Relaxed structures from a DFT study of interstitial H at the 90° Shockley partial in Si (Fd-3m)

They can include metastable forms and reference structures, such as a clean host or a free molecule. Learned potentials proposed many of the starting structures, and made any amorphous part.

The defect in the dipole's cell (HSi576, charge +1), relaxed in r2SCAN:
577
Lattice="18.8433 -18.9121 -0.0004 21.0148 18.9121 -0.0003 0 0 15.3992" pbc="T T T"
Si 16.458 -12.986 0.048
Si 23.083 -12.991 0.044
Si 18.673 -12.2 0.039
Si 25.255 -12.158 0.036
Si 11.929 -9.847 0.032
Si 14.168 -9.047 -0.001
Si 9.706 -5.786 0.046
Si 30.717 5.798 0.045
Si 26.255 9.061 0.001
Si 28.495 9.858 0.032
Si 15.177 12.162 0.04
Si 21.757 12.212 0.04
Si 17.348 12.999 0.044
Si 23.971 12.999 0.049
Si 21.009 -16.151 0.102
Si 16.561 -15.346 0.092
Si 7.476 -6.654 0.051
Si 9.695 -3.37 0.067
Si 31.776 -2.895 0.124
Si 5.069 -2.747 0.109
Si 35.364 2.762 0.107
Si 8.647 2.899 0.127
Si 30.725 3.379 0.068
Si 4.342 3.569 0.101
Si 32.949 6.666 0.051
Si 17.253 15.352 0.103
Si 23.874 15.359 0.093
Si 19.428 16.161 0.103
Si 37.959 -0.394 0.192
Si 2.485 0.405 0.194
Si 4.742 -0.391 0.261
Si 35.705 0.408 0.264
Si 31.32 -0.619 0.507
Si 9.09 0.621 0.531
Si 29.056 -0.624 1.442
Si 11.358 0.63 1.423
Si 15.739 -0.394 1.689
Si 24.63 0.416 1.727
Si 26.366 -5.928 1.845
Si 26.423 -3.59 1.811
Si 13.146 -3.472 1.822
Si 19.891 -3.542 1.827
Si 28.637 -2.905 1.8
Si 15.446 -2.74 1.817
Si 22.126 -2.736 1.82
Si 22.381 -0.385 1.766
Si 18 0.396 1.753
Si 18.282 2.744 1.814
Si 24.96 2.758 1.825
Si 11.774 2.912 1.782
Si 27.26 3.5 1.84
Si 13.989 3.598 1.8
Si 20.517 3.552 1.827
Si 14.052 5.936 1.841
Si 15.293 -9.837 1.928
Si 21.945 -9.844 1.917
Si 28.52 -9.798 1.865
Si 17.525 -9.054 1.916
Si 24.141 -9.038 1.907
Si 30.739 -6.791 1.864
Si 17.555 -6.691 1.874
Si 24.159 -6.695 1.866
Si 13.084 -5.853 1.878
Si 19.788 -5.901 1.866
Si 20.629 5.91 1.866
Si 27.333 5.876 1.886
Si 16.259 6.701 1.864
Si 22.861 6.703 1.877
Si 9.686 6.798 1.859
Si 16.284 9.044 1.907
Si 22.899 9.065 1.918
Si 11.904 9.805 1.865
Si 25.13 9.849 1.931
Si 18.479 9.853 1.917
Si 17.698 -16.14 2.025
Si 19.895 -15.347 2.019
Si 13.092 -13.014 1.981
Si 19.787 -12.992 1.97
Si 15.319 -12.208 1.967
Si 21.985 -12.197 1.962
Si 10.814 -9.023 1.958
Si 10.827 -6.618 1.96
Si 32.918 -5.985 1.965
Si 6.32 -5.885 1.982
Si 32.861 -3.653 2.037
Si 6.247 -3.513 2.02
Si 34.99 -2.76 2.033
Si 8.467 -2.647 2.028
Si 31.959 2.66 2.025
Si 5.44 2.769 2.036
Si 34.182 3.525 2.017
Si 7.568 3.662 2.039
Si 7.507 5.993 1.967
Si 29.595 6.631 1.96
Si 29.61 9.036 1.958
Si 18.446 12.207 1.963
Si 25.108 12.22 1.968
Si 20.643 13.003 1.971
Si 20.54 15.358 2.02
Si 22.736 16.153 2.026
Si 1.416 -0.399 2.112
Si 39.023 0.412 2.111
Si 34.619 -0.415 2.199
Si 5.809 0.423 2.208
Si 8.088 -0.31 2.39
Si 32.335 0.319 2.367
Si 12.37 -0.303 3.418
Si 28.045 0.32 3.436
Si 25.748 -0.396 3.599
Si 14.663 0.408 3.589
Si 29.651 -3.751 3.744
Si 16.547 -3.538 3.749
Si 23.196 -3.53 3.746
Si 18.807 -2.75 3.748
Si 25.417 -2.738 3.725
Si 12.023 -2.645 3.739
Si 19.068 -0.399 3.688
Si 21.319 0.412 3.696
Si 28.398 2.662 3.745
Si 14.994 2.751 3.717
Si 21.601 2.763 3.75
Si 17.217 3.539 3.742
Si 10.772 3.759 3.733
Si 18.638 -9.84 3.846
Si 25.225 -9.824 3.836
Si 27.421 -9.05 3.791
Si 14.169 -9.046 3.849
Si 20.852 -9.048 3.836
Si 14.196 -6.666 3.807
Si 20.881 -6.689 3.795
Si 27.423 -6.73 3.774
Si 29.642 -6.055 3.775
Si 16.45 -5.901 3.794
Si 23.096 -5.886 3.786
Si 23.862 3.555 3.756
Si 17.323 5.894 3.784
Si 23.967 5.916 3.798
Si 10.779 6.064 3.772
Si 12.998 6.739 3.771
Si 19.537 6.7 3.795
Si 26.221 6.684 3.815
Si 13.003 9.059 3.792
Si 19.573 9.057 3.836
Si 15.199 9.832 3.835
Si 21.787 9.851 3.848
Si 16.558 -15.346 3.94
Si 16.457 -12.987 3.897
Si 23.084 -12.99 3.893
Si 18.673 -12.2 3.889
Si 25.256 -12.157 3.885
Si 11.93 -9.846 3.882
Si 7.476 -6.653 3.902
Si 9.706 -5.786 3.896
Si 9.695 -3.37 3.917
Si 30.728 3.384 3.914
Si 30.72 5.8 3.895
Si 32.95 6.667 3.9
Si 26.255 9.063 3.853
Si 28.494 9.86 3.882
Si 15.173 12.166 3.883
Si 21.758 12.211 3.889
Si 17.345 13 3.892
Si 23.972 12.999 3.899
Si 17.247 15.352 3.948
Si 23.875 15.358 3.942
Si 21.011 -16.15 3.951
Si 31.778 -2.888 3.972
Si 5.071 -2.747 3.958
Si 37.948 -0.393 4.038
Si 2.49 0.405 4.04
Si 35.362 2.76 3.954
Si 8.647 2.898 3.977
Si 4.343 3.57 3.951
Si 19.423 16.162 3.95
Si 4.744 -0.391 4.109
Si 35.688 0.403 4.099
Si 31.332 -0.61 4.365
Si 9.09 0.62 4.381
Si 29.067 -0.617 5.286
Si 11.358 0.63 5.273
Si 15.735 -0.394 5.54
Si 24.675 0.408 5.548
Si 28.645 -2.898 5.638
Si 22.411 -0.385 5.605
Si 17.994 0.397 5.604
Si 11.774 2.911 5.633
Si 28.52 -9.797 5.714
Si 30.74 -6.789 5.71
Si 17.558 -6.69 5.724
Si 24.162 -6.692 5.715
Si 13.084 -5.852 5.728
Si 19.79 -5.899 5.715
Si 26.368 -5.923 5.693
Si 26.43 -3.585 5.655
Si 13.145 -3.472 5.672
Si 19.896 -3.54 5.676
Si 15.445 -2.74 5.667
Si 22.132 -2.733 5.666
Si 18.28 2.745 5.664
Si 24.971 2.754 5.67
Si 27.272 3.487 5.677
Si 13.988 3.598 5.651
Si 20.516 3.553 5.677
Si 14.052 5.936 5.692
Si 20.628 5.912 5.716
Si 27.338 5.867 5.731
Si 16.258 6.701 5.713
Si 22.861 6.704 5.727
Si 9.685 6.799 5.709
Si 11.904 9.807 5.715
Si 13.094 -13.012 5.829
Si 19.789 -12.99 5.819
Si 15.321 -12.206 5.816
Si 21.986 -12.196 5.812
Si 15.295 -9.835 5.778
Si 21.947 -9.842 5.766
Si 17.527 -9.052 5.766
Si 10.815 -9.022 5.808
Si 24.142 -9.036 5.756
Si 10.827 -6.618 5.809
Si 32.919 -5.986 5.812
Si 6.32 -5.885 5.832
Si 7.507 5.993 5.816
Si 29.596 6.634 5.807
Si 16.284 9.044 5.753
Si 29.61 9.038 5.808
Si 22.898 9.066 5.768
Si 18.479 9.852 5.765
Si 25.13 9.851 5.782
Si 18.447 12.205 5.809
Si 25.108 12.221 5.819
Si 20.643 13.002 5.819
Si 17.701 -16.139 5.871
Si 19.897 -15.346 5.867
Si 32.865 -3.655 5.88
Si 6.247 -3.513 5.871
Si 34.993 -2.76 5.882
Si 8.467 -2.647 5.878
Si 39.032 0.414 5.948
Si 31.963 2.663 5.871
Si 5.439 2.77 5.886
Si 34.185 3.528 5.865
Si 7.567 3.662 5.889
Si 20.541 15.357 5.865
Si 22.737 16.153 5.874
Si 1.421 -0.399 5.956
Si 34.625 -0.413 6.047
Si 5.808 0.423 6.059
Si 8.087 -0.31 6.241
Si 32.343 0.324 6.218
Si 12.369 -0.303 7.268
Si 28.05 0.321 7.284
Si 25.753 -0.394 7.447
Si 14.662 0.407 7.44
Si 19.075 -0.399 7.532
Si 21.329 0.412 7.531
Si 27.422 -9.049 7.641
Si 20.883 -6.688 7.645
Si 27.424 -6.729 7.621
Si 29.644 -6.055 7.623
Si 16.451 -5.9 7.643
Si 23.098 -5.884 7.635
Si 29.652 -3.75 7.584
Si 16.547 -3.537 7.597
Si 23.199 -3.528 7.594
Si 18.808 -2.749 7.595
Si 25.421 -2.736 7.569
Si 12.023 -2.645 7.589
Si 28.401 2.662 7.594
Si 14.994 2.75 7.567
Si 21.604 2.762 7.597
Si 17.216 3.54 7.592
Si 23.866 3.552 7.599
Si 10.772 3.76 7.583
Si 17.322 5.896 7.634
Si 23.969 5.914 7.646
Si 10.779 6.065 7.622
Si 12.997 6.743 7.622
Si 19.536 6.701 7.645
Si 13.001 9.064 7.643
Si 16.461 -12.983 7.746
Si 23.084 -12.99 7.743
Si 18.676 -12.198 7.738
Si 25.256 -12.157 7.735
Si 11.931 -9.844 7.731
Si 18.64 -9.838 7.696
Si 25.225 -9.823 7.685
Si 14.17 -9.045 7.698
Si 20.854 -9.046 7.686
Si 14.197 -6.664 7.657
Si 9.705 -5.786 7.746
Si 30.721 5.806 7.743
Si 26.224 6.679 7.66
Si 32.953 6.671 7.748
Si 19.572 9.058 7.686
Si 26.256 9.059 7.701
Si 15.202 9.828 7.682
Si 21.786 9.852 7.698
Si 28.495 9.859 7.732
Si 15.179 12.159 7.725
Si 21.757 12.212 7.739
Si 17.349 12.996 7.74
Si 23.971 13 7.749
Si 21.009 -16.15 7.801
Si 16.565 -15.342 7.789
Si 7.476 -6.654 7.752
Si 9.695 -3.37 7.767
Si 31.782 -2.896 7.816
Si 5.069 -2.747 7.808
Si 35.37 2.766 7.8
Si 8.647 2.899 7.827
Si 30.731 3.392 7.755
Si 4.342 3.57 7.801
Si 17.255 15.348 7.79
Si 23.874 15.36 7.792
Si 19.43 16.16 7.798
Si 37.975 -0.393 7.878
Si 2.486 0.405 7.891
Si 35.731 0.413 7.921
Si 4.742 -0.391 7.96
Si 31.339 -0.619 8.205
Si 9.089 0.621 8.232
Si 29.077 -0.618 9.136
Si 11.357 0.63 9.123
Si 15.738 -0.395 9.388
Si 18 0.397 9.45
Si 24.656 0.413 9.383
Si 26.37 -5.923 9.542
Si 26.429 -3.585 9.501
Si 13.146 -3.472 9.522
Si 19.894 -3.54 9.524
Si 28.644 -2.894 9.477
Si 15.446 -2.74 9.516
Si 22.13 -2.734 9.513
Si 22.399 -0.384 9.451
Si 18.281 2.745 9.513
Si 24.968 2.755 9.519
Si 11.774 2.911 9.482
Si 27.271 3.488 9.524
Si 13.988 3.597 9.501
Si 20.517 3.552 9.524
Si 14.052 5.936 9.541
Si 15.297 -9.831 9.627
Si 21.947 -9.842 9.616
Si 28.52 -9.796 9.563
Si 17.528 -9.05 9.615
Si 24.143 -9.035 9.605
Si 30.739 -6.78 9.563
Si 17.558 -6.688 9.573
Si 24.163 -6.692 9.564
Si 13.084 -5.852 9.577
Si 19.79 -5.898 9.564
Si 20.629 5.911 9.565
Si 27.338 5.868 9.581
Si 16.258 6.702 9.564
Si 22.861 6.703 9.575
Si 9.686 6.8 9.559
Si 16.283 9.046 9.605
Si 22.898 9.065 9.617
Si 11.902 9.813 9.568
Si 25.13 9.849 9.629
Si 18.479 9.853 9.616
Si 17.7 -16.138 9.723
Si 19.897 -15.345 9.718
Si 13.101 -13.001 9.678
Si 19.789 -12.99 9.67
Si 15.327 -12.2 9.665
Si 21.986 -12.196 9.662
Si 10.815 -9.023 9.658
Si 10.827 -6.618 9.659
Si 32.928 -6.002 9.657
Si 6.319 -5.885 9.682
Si 32.882 -3.675 9.709
Si 6.246 -3.513 9.72
Si 35.007 -2.769 9.727
Si 8.466 -2.647 9.728
Si 31.976 2.695 9.712
Si 5.439 2.77 9.736
Si 34.2 3.543 9.713
Si 7.567 3.663 9.739
Si 7.508 5.994 9.666
Si 29.597 6.631 9.657
Si 29.611 9.037 9.658
Si 18.446 12.206 9.661
Si 25.108 12.22 9.668
Si 20.643 13.003 9.67
Si 20.54 15.359 9.718
Si 22.736 16.154 9.725
Si 1.419 -0.398 9.811
Si 39.027 0.414 9.806
Si 34.703 -0.416 9.87
Si 5.807 0.423 9.909
Si 32.453 0.37 9.963
Si 8.086 -0.31 10.091
Si 12.371 -0.303 11.117
Si 28.002 0.338 11.104
Si 25.715 -0.395 11.289
Si 14.664 0.407 11.288
Si 29.649 -3.708 11.436
Si 16.547 -3.538 11.447
Si 23.192 -3.531 11.442
Si 18.808 -2.75 11.445
Si 25.415 -2.742 11.416
Si 12.023 -2.645 11.439
Si 19.073 -0.398 11.382
Si 21.326 0.412 11.382
Si 28.393 2.668 11.449
Si 14.995 2.75 11.417
Si 21.602 2.762 11.446
Si 17.217 3.54 11.441
Si 23.863 3.553 11.448
Si 10.772 3.759 11.433
Si 18.638 -9.839 11.546
Si 25.229 -9.817 11.535
Si 14.17 -9.046 11.548
Si 20.853 -9.047 11.535
Si 27.428 -9.041 11.491
Si 14.196 -6.665 11.507
Si 20.88 -6.689 11.494
Si 27.432 -6.717 11.471
Si 29.654 -6.026 11.479
Si 16.45 -5.9 11.493
Si 23.094 -5.887 11.483
Si 17.323 5.896 11.483
Si 23.968 5.915 11.495
Si 10.779 6.064 11.472
Si 12.998 6.74 11.47
Si 19.537 6.7 11.495
Si 26.222 6.681 11.508
Si 13.003 9.061 11.491
Si 19.572 9.058 11.536
Si 26.255 9.061 11.55
Si 15.201 9.83 11.535
Si 21.787 9.852 11.547
Si 16.564 -15.343 11.641
Si 16.46 -12.984 11.597
Si 23.086 -12.987 11.593
Si 18.675 -12.199 11.589
Si 25.258 -12.153 11.585
Si 11.93 -9.846 11.582
Si 7.476 -6.654 11.601
Si 9.706 -5.786 11.596
Si 9.695 -3.37 11.617
Si 30.732 3.377 11.61
Si 30.721 5.798 11.593
Si 32.953 6.667 11.599
Si 28.494 9.859 11.582
Si 15.177 12.163 11.585
Si 21.757 12.212 11.589
Si 17.349 12.997 11.593
Si 23.971 13 11.598
Si 17.254 15.35 11.649
Si 23.874 15.359 11.643
Si 21.011 -16.149 11.652
Si 31.824 -2.938 11.663
Si 5.069 -2.747 11.658
Si 37.963 -0.391 11.739
Si 2.486 0.406 11.743
Si 35.366 2.767 11.654
Si 8.646 2.899 11.677
Si 4.343 3.572 11.651
Si 19.427 16.162 11.651
Si 4.742 -0.391 11.81
Si 35.711 0.413 11.797
Si 31.74 -0.633 11.965
Si 9.089 0.62 12.081
H 30.208 -0.413 12.581
Si 11.358 0.63 12.972
Si 28.67 -0.647 13.087
Si 15.738 -0.395 13.238
Si 24.653 0.414 13.247
Si 22.396 -0.384 13.302
Si 17.999 0.396 13.301
Si 11.775 2.911 13.332
Si 13.989 3.597 13.35
Si 28.52 -9.796 13.414
Si 30.741 -6.785 13.411
Si 17.557 -6.69 13.423
Si 24.151 -6.7 13.415
Si 13.084 -5.853 13.427
Si 19.789 -5.899 13.414
Si 26.359 -5.941 13.394
Si 26.394 -3.606 13.356
Si 13.146 -3.472 13.372
Si 19.894 -3.541 13.374
Si 28.622 -2.948 13.364
Si 15.446 -2.74 13.366
Si 22.129 -2.735 13.365
Si 18.281 2.745 13.363
Si 24.962 2.758 13.37
Si 27.26 3.493 13.376
Si 20.517 3.552 13.375
Si 14.053 5.935 13.391
Si 20.629 5.911 13.415
Si 27.336 5.872 13.43
Si 16.259 6.702 13.413
Si 22.861 6.703 13.425
Si 9.686 6.8 13.408
Si 11.904 9.809 13.413
Si 13.095 -13.009 13.531
Si 19.787 -12.992 13.52
Si 15.322 -12.205 13.516
Si 21.985 -12.198 13.512
Si 15.295 -9.835 13.478
Si 21.943 -9.845 13.466
Si 17.526 -9.052 13.466
Si 10.814 -9.024 13.508
Si 24.14 -9.042 13.456
Si 10.827 -6.619 13.509
Si 32.924 -5.997 13.519
Si 6.319 -5.885 13.532
Si 7.508 5.994 13.516
Si 29.597 6.629 13.507
Si 16.284 9.045 13.456
Si 29.611 9.035 13.507
Si 22.898 9.066 13.467
Si 25.13 9.85 13.48
Si 18.479 9.852 13.466
Si 18.447 12.206 13.512
Si 25.108 12.22 13.518
Si 20.643 13.003 13.52
Si 17.699 -16.14 13.574
Si 19.896 -15.347 13.568
Si 32.878 -3.668 13.603
Si 6.246 -3.513 13.57
Si 35.001 -2.764 13.586
Si 8.466 -2.647 13.578
Si 31.964 2.674 13.573
Si 5.439 2.77 13.586
Si 34.189 3.532 13.568
Si 7.567 3.663 13.589
Si 20.54 15.359 13.569
Si 22.736 16.153 13.575
Si 1.418 -0.399 13.662
Si 39.026 0.413 13.66
Si 34.66 -0.411 13.752
Si 5.807 0.423 13.759
Si 8.087 -0.31 13.94
Si 32.388 0.348 13.955
Si 12.371 -0.303 14.967
Si 14.664 0.407 15.138
Si 27.926 0.359 15.088
Si 19.073 -0.399 15.232
Si 25.665 -0.398 15.178
Si 21.326 0.412 15.236
Si 27.42 -9.053 15.341
Si 20.878 -6.691 15.345
Si 27.42 -6.734 15.325
Si 29.642 -6.064 15.326
Si 16.45 -5.901 15.343
Si 23.092 -5.89 15.337
Si 29.65 -3.761 15.313
Si 16.547 -3.538 15.297
Si 23.186 -3.535 15.296
Si 18.808 -2.75 15.296
Si 25.407 -2.747 15.281
Si 12.023 -2.645 15.289
Si 28.377 2.688 15.304
Si 14.995 2.75 15.267
Si 21.602 2.762 15.297
Si 17.217 3.539 15.292
Si 23.862 3.553 15.302
Si 10.773 3.76 15.282
Si 17.323 5.896 15.334
Si 23.968 5.915 15.346
Si 10.779 6.065 15.321
Si 12.998 6.741 15.319
Si 19.537 6.7 15.345
Si 13.002 9.062 15.34
Si 18.637 -9.841 15.396
Si 25.223 -9.825 15.386
Si 20.851 -9.049 15.386
Si 14.196 -6.666 15.357
Si 26.222 6.681 15.361
Si 19.572 9.058 15.386
Si 15.201 9.829 15.386
Si 21.787 9.852 15.397
